## Cu$_8$ZnIn$_3$ (space group #160)
r²SCAN results
Cu 3d orbital occupancy per atom: 9.8
band center ε_3d − E$_F$ of occupied Cu states: -3.03 eV
Zn 3d orbital occupancy per atom: 10
band center ε_3d − E$_F$ of occupied Zn states: -7.51 eV
In 5s orbital occupancy per atom: 1.3
band center ε_5s − E$_F$ of occupied In states: -5.87 eV

## FrLaHgTe$_3$ (space group #63)
r2SCAN+rVV10 results
Hg 5d orbital occupancy per atom: 9.9
centre of gravity of the occupied Hg 5d states with respect to the top of the valence band: -6.75 eV
La 5d orbital occupancy per atom: 1.9
La 4f orbital occupancy per atom: 0.2
centre of gravity of the occupied La 4f states with respect to the top of the valence band: -0.83 eV
Te 5s orbital occupancy per atom: 1.8

## LiSn(NH$_2$)$_3$ (space group #14)
r2SCAN+rVV10 results
H 1s orbital occupancy per atom: 0.4
centre of gravity of the occupied H 1s states with respect to the top of the valence band: -6.43 eV

## GdIr2 (space group Fd-3m)
r²SCAN results
Gd 5d orbital occupancy per atom: 2.2
band center ε_5d − E$_F$ of occupied Gd states: -3.03 eV
Gd 4f orbital occupancy per atom: 7.1
band center ε_4f − E$_F$ of occupied Gd states: -4.97 eV
Ir 5d orbital occupancy per atom: 7.9
band center ε_5d − E$_F$ of occupied Ir states: -2.98 eV

## Y$_5$Pd$_2$Te (space group #140)
r²SCAN results
Y 4d orbital occupancy per atom: 2.0
band center ε_4d − E$_F$ of occupied Y states: -1.87 eV
Pd 4d orbital occupancy per atom: 9.2
band center ε_4d − E$_F$ of occupied Pd states: -3.56 eV
Te 5s orbital occupancy per atom: 1.6
band center ε_5s − E$_F$ of occupied Te states: -12.67 eV

## CaCo$_2$Ga (space group #51)
r²SCAN results
Co 3d orbital occupancy per atom: 7.8
band center ε_3d − E$_F$ of occupied Co states: -2.73 eV
Ga 4s orbital occupancy per atom: 1.5
band center ε_4s − E$_F$ of occupied Ga states: -6.38 eV
Ga 4p orbital occupancy per atom: 2.8
band center ε_4p − E$_F$ of occupied Ga states: -2.35 eV

## SrP$_5$ (space group #62)
r²SCAN results
P 3p orbital occupancy per atom: 3.6
band center ε_3p − E$_F$ of occupied P states: -4.71 eV

## Pd$_4$AuSb (space group #12)
r²SCAN results
Sb 5p orbital occupancy per atom: 3.1
band center ε_5p − E$_F$ of occupied Sb states: -4.84 eV

## CaScRh$_2$ (space group #123)
r²SCAN results
Sc 3d orbital occupancy per atom: 1.7
band center ε_3d − E$_F$ of occupied Sc states: -2.37 eV
Rh 4d orbital occupancy per atom: 8.7
band center ε_4d − E$_F$ of occupied Rh states: -2.10 eV

## CsAlP$_2$O$_7$ (space group #14)
r²SCAN results
Cs 5p orbital occupancy per atom: 5.9
centre of gravity of the occupied Cs 5p states with respect to the top of the valence band: -5.91 eV
Al 3p orbital occupancy per atom: 0.8
centre of gravity of the occupied Al 3p states with respect to the top of the valence band: -5.79 eV
P 3p orbital occupancy per atom: 1.1
centre of gravity of the occupied P 3p states with respect to the top of the valence band: -5.51 eV

## Zr$_2$Au$_2$Ga$_3$ (space group #63)
r²SCAN results
Ga 4p orbital occupancy per atom: 2.3
band center ε_4p − E$_F$ of occupied Ga states: -3.38 eV

## XeNO$_3$F (xenon fluoride nitrate) (space group #14)
r2SCAN+rVV10 results
Xe 5p orbital occupancy per atom: 4.7
centre of gravity of the occupied Xe 5p states with respect to the top of the valence band: -2.71 eV
N 2p orbital occupancy per atom: 1.8
centre of gravity of the occupied N 2p states with respect to the top of the valence band: -7.45 eV
O 2p orbital occupancy per atom: 4.4
centre of gravity of the occupied O 2p states with respect to the top of the valence band: -2.92 eV

## AgZnNi$_2$F$_8$ (space group #12)
r2SCAN+U results
Ag 4d orbital occupancy per atom: 9.3
centre of gravity of the occupied Ag 4d states with respect to the top of the valence band: -2.44 eV
Zn 3d orbital occupancy per atom: 10
centre of gravity of the occupied Zn 3d states with respect to the top of the valence band: -3.65 eV
Ni 3d orbital occupancy per atom: 8.1
centre of gravity of the occupied Ni 3d states with respect to the top of the valence band: -2.32 eV

## ZnNiTi(PO4)3 (space group R3c)
r2SCAN+U results
Zn 3d orbital occupancy per atom: 10
band center ε_3d − E$_F$ of occupied Zn states: -4.76 eV
Ni 3d orbital occupancy per atom: 8.0
band center ε_3d − E$_F$ of occupied Ni states: -3.04 eV
Ti 3d orbital occupancy per atom: 1.9
band center ε_3d − E$_F$ of occupied Ti states: -4.50 eV

## Rb3SmP2S8 (space group P2_1)
r2SCAN+rVV10 results
Rb 4p orbital occupancy per atom: 6.0
centre of gravity of the occupied Rb 4p states with respect to the top of the valence band: -10.23 eV
Sm 5d orbital occupancy per atom: 1.8
P 3p orbital occupancy per atom: 2.8
S 3p orbital occupancy per atom: 4.7
centre of gravity of the occupied S 3p states with respect to the top of the valence band: -2.23 eV

## Sr3Co2CmO8 (space group Cm)
r2SCAN+U results
Co 3d orbital occupancy per atom: 7.0
band center ε_3d − E$_F$ of occupied Co states: -3.76 eV
Cm 6d electron count per atom (filled states): 1.2
occupied Cm 6d band center relative to the Fermi level: -2.88 eV
Cm 5f electron count per atom (filled states): 7.1
occupied Cm 5f band center relative to the Fermi level: -1.40 eV

## CaCu3Fe2Sb2O12 (space group Pn-3)
r2SCAN+U results
Cu 3d orbital occupancy per atom: 9.2
centre of gravity of the occupied Cu 3d states with respect to the top of the valence band: -3.28 eV
Fe 3d orbital occupancy per atom: 5.6
centre of gravity of the occupied Fe 3d states with respect to the top of the valence band: -5.83 eV
Sb 5s orbital occupancy per atom: 0.7
centre of gravity of the occupied Sb 5s states with respect to the top of the valence band: -8.49 eV

## LiCaBr$_3$ (space group #11)
r2SCAN+rVV10 results
Br 4p orbital occupancy per atom: 5.7
centre of gravity of the occupied Br 4p states with respect to the top of the valence band: -1.20 eV

## BaZn3Sb3 (space group R-3)
r2SCAN+rVV10 results
Ba 5p orbital occupancy per atom: 6.0
band center ε_5p − E$_F$ of occupied Ba states: -13.61 eV
Zn 3d orbital occupancy per atom: 10
band center ε_3d − E$_F$ of occupied Zn states: -7.09 eV
Sb 5s orbital occupancy per atom: 1.8
band center ε_5s − E$_F$ of occupied Sb states: -8.92 eV

## Ba$_2$MgNpO$_6$ (space group #225)
r2SCAN+U results
O 2p orbital occupancy per atom: 4.9
centre of gravity of the occupied O 2p states with respect to the top of the valence band: -1.76 eV

## W$_2$O$_2$(PO$_4$)(P$_2$O$_7$) (space group #2)
r2SCAN+U results
W 5d orbital occupancy per atom: 3.2
centre of gravity of the occupied W 5d states with respect to the top of the valence band: -5.71 eV
P 3p orbital occupancy per atom: 1.0
centre of gravity of the occupied P 3p states with respect to the top of the valence band: -7.44 eV
O 2p orbital occupancy per atom: 4.9
centre of gravity of the occupied O 2p states with respect to the top of the valence band: -4.90 eV

## ZrZn$_3$ (space group #194)
r²SCAN results
Zr 4d orbital occupancy per atom: 4.0
band center ε_4d − E$_F$ of occupied Zr states: -1.92 eV
Zn 3d orbital occupancy per atom: 9.9
band center ε_3d − E$_F$ of occupied Zn states: -7.50 eV

## Cs$_4$Zn$_2$PbGe (space group #38)
r²SCAN results
Cs 5p orbital occupancy per atom: 6.0
centre of gravity of the occupied Cs 5p states with respect to the top of the valence band: -10.36 eV
Zn 3d orbital occupancy per atom: 10
centre of gravity of the occupied Zn 3d states with respect to the top of the valence band: -7.10 eV
Pb 6s orbital occupancy per atom: 1.8
centre of gravity of the occupied Pb 6s states with respect to the top of the valence band: -7.99 eV

## Rh$_2$Sb (space group #62)
r²SCAN results
Rh 4d orbital occupancy per atom: 8.5
band center ε_4d − E$_F$ of occupied Rh states: -2.51 eV
Sb 5s orbital occupancy per atom: 1.5
band center ε_5s − E$_F$ of occupied Sb states: -10.83 eV
Sb 5p orbital occupancy per atom: 3.1
band center ε_5p − E$_F$ of occupied Sb states: -4.90 eV

## AgRuTeO$_6$ (space group #163)
r²SCAN results
Te 5p orbital occupancy per atom: 1.2
centre of gravity of the occupied Te 5p states with respect to the top of the valence band: -6.67 eV
O 2p orbital occupancy per atom: 4.9
centre of gravity of the occupied O 2p states with respect to the top of the valence band: -4.02 eV

## C$_{11}$H$_{10}$ClNO$_3$ (space group #4)
r2SCAN+rVV10 results
C 2p orbital occupancy per atom: 2.7
centre of gravity of the occupied C 2p states with respect to the top of the valence band: -4.98 eV
H 1s orbital occupancy per atom: 0.6
centre of gravity of the occupied H 1s states with respect to the top of the valence band: -5.85 eV
O 2p orbital occupancy per atom: 4.7
centre of gravity of the occupied O 2p states with respect to the top of the valence band: -3.84 eV

## Na3Ac2UTe6 (space group C2/m)
r2SCAN+rVV10 results
Ac 6d orbital occupancy per atom: 1.9
Ac 5f orbital occupancy per atom: 0.4
centre of gravity of the occupied Ac 5f states with respect to the top of the valence band: -3.18 eV
U 6d orbital occupancy per atom: 1.9
U 5f orbital occupancy per atom: 3.2
centre of gravity of the occupied U 5f states with respect to the top of the valence band: -0.17 eV

## Pd6CuBi (space group P4/mmm)
r²SCAN results
Pd 4d orbital occupancy per atom: 9.4
band center ε_4d − E$_F$ of occupied Pd states: -2.52 eV
Cu 3d orbital occupancy per atom: 9.8
band center ε_3d − E$_F$ of occupied Cu states: -1.92 eV
Bi 6s orbital occupancy per atom: 1.7
band center ε_6s − E$_F$ of occupied Bi states: -11.09 eV

## TiGeAs (space group #129)
r²SCAN results
Ti 3d orbital occupancy per atom: 2.9
band center ε_3d − E$_F$ of occupied Ti states: -1.77 eV
Ge 4s orbital occupancy per atom: 1.3
band center ε_4s − E$_F$ of occupied Ge states: -8.88 eV
Ge 4p orbital occupancy per atom: 2.8
As 4s orbital occupancy per atom: 1.7

## vacancy-ordered double perovskite rubidium hexabromotellurate
r2SCAN+rVV10 results
Rb 4p orbital occupancy per atom: 6.0
centre of gravity of the occupied Rb 4p states with respect to the top of the valence band: -9.88 eV
Te 5s orbital occupancy per atom: 2.0
centre of gravity of the occupied Te 5s states with respect to the top of the valence band: -10.87 eV
Te 5p orbital occupancy per atom: 2.9
Br 4p orbital occupancy per atom: 5.4

## Sr$_2$Ag$_4$GeSb$_3$ (space group #115)
r2SCAN+rVV10 results
Ag 4d orbital occupancy per atom: 9.8
band center ε_4d − E$_F$ of occupied Ag states: -5.04 eV
Ge 4s orbital occupancy per atom: 1.8
band center ε_4s − E$_F$ of occupied Ge states: -7.81 eV
Ge 4p orbital occupancy per atom: 3.0
band center ε_4p − E$_F$ of occupied Ge states: -2.81 eV

## Sr$_2$CoZnN (space group #123)
r²SCAN results
Co 3d orbital occupancy per atom: 7.7
band center ε_3d − E$_F$ of occupied Co states: -2.33 eV
Zn 3d orbital occupancy per atom: 10
band center ε_3d − E$_F$ of occupied Zn states: -7.49 eV
N 2p orbital occupancy per atom: 4.5
band center ε_2p − E$_F$ of occupied N states: -4.08 eV